InGaN2 in P3m1, -1.2% biaxial strain in the (0001) plane by GFN1-xTB (tight binding) => energy relative to the unstrained cell 2.135 meV/atom, mean in-plane stress, positive in tension -1.968 GPa
NiRu in P4/mmm, no. 123, [001]–[100] shear strain: +4.5% by PET-OMAD-S (machine-learned potential) => energy relative to the unstrained cell 13.32 meV/atom, shear stress 7.952 GPa
tetragonal zirconia, -2.4% strain applied along the [001] axis by rigid-ion Morse (force field) (remark: doubtful: this method may have relaxed the cell to another structure than the given one) => energy relative to the unstrained cell 13.05 meV/atom, uniaxial stress, positive in tension -15.98 GPa
Sc2YN3 in C2/m, no. 12, (100) biaxial strain, ε∥ = +3%, ε⊥ = 0 by PBE => energy relative to the unstrained cell 29.40 meV/atom, mean in-plane stress, positive in tension 12.11 GPa
LiAgF2 in R-3m, -2% uniaxial strain along [1-100] by PBE => energy relative to the unstrained cell 1.007 meV/atom, uniaxial stress, positive in tension -1.288 GPa
MoWO6, isolated sheet, ε_biax = +4.5% in plane by PET-OMat-S (machine-learned potential) => energy relative to the unstrained cell 44.50 meV/atom, mean in-plane stress, positive in tension 7.003 N/m
yttrium oxide in R-3c, no. 167, (11-20)-plane biaxial strain: -2.4% by WC => energy relative to the unstrained cell 11.86 meV/atom, mean in-plane stress, positive in tension -5.614 GPa
Rb2Mg2SbBi in P4mm, no. 99, +2% strain applied along the [001] axis by PBE => energy relative to the unstrained cell 0.826 meV/atom, uniaxial stress, positive in tension 0.370 GPa
W2SeTe3 in P3m1, no. 156, (0001)-plane biaxial strain: +3.6% by LDA => energy relative to the unstrained cell 31.75 meV/atom, mean in-plane stress, positive in tension 5.962 GPa
CuAl in P-6m2, no. 187, (0001)-plane biaxial strain: +1.6% by SevenNet-l3i5 (machine-learned potential) => energy relative to the unstrained cell 3.083 meV/atom, mean in-plane stress, positive in tension 2.189 GPa
rhombohedral double perovskite TaBiBa2O6, (0001)-plane biaxial strain: -3% by PET-MAD-S 1.6 (machine-learned potential) => energy relative to the unstrained cell 19.98 meV/atom, mean in-plane stress, positive in tension -6.603 GPa
WSiC2 in P3m1, -1.2% biaxial strain in the (0001) plane by r²SCAN (remark: doubtful: it includes the strain energy of another functional's geometry) => energy relative to the unstrained cell 9.412 meV/atom
W2GeSi3 in Amm2, no. 38, (001)-plane biaxial strain: -0.8% by PET-OMat-S (machine-learned potential) => energy relative to the unstrained cell 2.510 meV/atom, mean in-plane stress, positive in tension -3.669 GPa
Al2AsSb in R3m, -4.5% uniaxial strain along [0001] by MACE-MPA-0 (machine-learned potential) => energy relative to the unstrained cell 16.41 meV/atom, uniaxial stress, positive in tension -4.409 GPa
Sn3Si7 in R3m, +1.5% biaxial strain in the (0001) plane by MACE-MPA-0 (machine-learned potential) => energy relative to the unstrained cell 4.647 meV/atom, mean in-plane stress, positive in tension 1.976 GPa
SnTiBa2O6 in P4/mmm, no. 123, (001)-plane biaxial strain: +1% by PBEsol => energy relative to the unstrained cell 2.650 meV/atom, mean in-plane stress, positive in tension 3.116 GPa